Computed values

Calculations on the gas-phase dissociative ionization e⁻ + MoOCl(OEt) → MoOCl⁺ + OEt + 2 e⁻ with CCSD(T)//ωB97X-D3(BJ) (remark: not checked against measurements; some of this molecule's thresholds have a large triples correction; a structure keeps a stray imaginary mode) yield a 0 K thermochemical limit for the reaction of 12.52 eV. With PBE0-D3(BJ)//ωB97X-D3(BJ), we obtain for the gas-phase dissociative electron attachment e⁻ + ScCl2(OMe) → ScCl2⁻ + OCH3 (remark: not checked against measurements) a 0 K thermochemical limit for the reaction of 3.48 eV. With B2GP-PLYP-D3(BJ)//ωB97X-D3(BJ), we obtain for the gas-phase ion-pair formation e⁻ + BCl2(acac) → BCl(acac)⁺ + Cl⁻ + e⁻ (acac: acetylacetonato) (remark: not checked against measurements) a 0 K thermochemical limit for the reaction of 5.90 eV. With B2GP-PLYP-D3(BJ)//ωB97X-D3(BJ), we obtain for the electron-impact fragmentation of ClO2F gas into the cation ClO2⁺ and the atomic anion F⁻ (remark: not checked against measurements) a 0 K thermochemical limit for the reaction of 9.07 eV. Calculations on the gas-phase dissociative ionization e⁻ + SeH(OiPr) → SeH + OiPr⁺ (rearranged) + 2 e⁻ with PBE0-D3(BJ)//ωB97X-D3(BJ) (remark: not checked against measurements) yield a 0 K thermochemical limit for the reaction of 7.75 eV. Calculations on the gas-phase dissociative electron attachment e⁻ + ZnEt(OiPr) → ZnEt + OiPr⁻ with r2SCAN-D4//ωB97X-D3(BJ) (remark: not checked against measurements) yield a 0 K thermochemical limit for the reaction of 1.92 eV. Calculations on SI2⁻ formation by electron attachment to gas-phase SOI2 with loss of a neutral oxygen atom with B2GP-PLYP-D3(BJ)//ωB97X-D3(BJ) (remark: not checked against measurements) yield a 0 K thermochemical limit for the reaction of 1.63 eV. Calculations on the gas-phase dissociative electron attachment e⁻ + CF3CF2CHF2 → CHF2CF2⁻ + CF3 (parent molecule: 1,1,1,2,2,3,3-heptafluoropropane) with PBE0-D3(BJ)//ωB97X-D3(BJ) (remark: not checked against measurements) yield a 0 K thermochemical limit for the reaction of 2.37 eV.